First-principles data

formula; case; method; remark; ionization potential (IP) [eV]
GeBiSbTe₄; free-standing 2D crystal, both in-plane lattice constants changed by +1%; WC; doubtful; 4.72
HfSnSiGeTe8; sheet; DFT-PBE; doubtful; 4.66
CdPb₃O₄; free-standing 2D crystal; DFT (LDA); doubtful; 4.24
molybdenum(IV) selenide; free-standing 2D crystal; MS2; -; 5.48
BiSb₃Te₆; free-standing 2D crystal; DFT (LDA); -; 5.22
tin(II) oxide; free-standing 2D crystal, εyy = +4%, other strain components zero, y in-plane and ⊥ shortest lattice vector; DFT-PBEsol; -; 5.46
SbInSe₂Te; free-standing 2D crystal, both in-plane lattice constants changed by +2%; DFT-PBEsol; -; 5.39
ZrS2; sheet, +1.5% uniaxial strain along a shortest lattice vector; DFT (LDA); -; 6.55
HfSSe; free-standing 2D crystal; HSE06@PBE; -; 6.29
InBiSTe₂; free-standing 2D crystal; PW91; doubtful; 6.00
zinc monoselenide; free-standing 2D crystal; DFT-PBE; -; 4.98
ordered Mg₀.₅Cd₀.₅Cl₂; free-standing 2D crystal; PBE+D3; -; 7.88
vanadium(IV) sulfide; free-standing 2D crystal, constrained to the WS₂ lattice; DFT-PBE; -; 6.05
SnBiSbTe₄; free-standing 2D crystal, both in-plane lattice constants changed by -1%; HSE06@PBE; -; 4.78
ordered Sn₀.₅Ge₀.₅Se₂; free-standing 2D crystal; DFT-PBEsol; -; 5.73
HfS2; sheet, -1.5% biaxial strain in its plane; DFT-PBEsol; -; 6.10